DFT results

Pt3IrSi2 (P-4m2) by hybrid DFT (HSE06) → lowest optical-branch frequency at the BZ center (negative for an imaginary mode) 95.79 cm-1
sodium ruthenium fluoride (NaRuF₆) (#148) by MS1 → cell volume per atom 15.5 A^3/atom
SnGeO$_{4}$ (I$\bar{4}$m2), under biaxial strain of -1% in the (001) plane by DFT (r2SCAN) → strain energy 2.245 meV atom⁻¹, average in-plane stress (tensile positive) -2.777 GPa
ScMnNiRh (Pmmm) by HSE12s → total magnetic moment per atom 1.27 μB per atom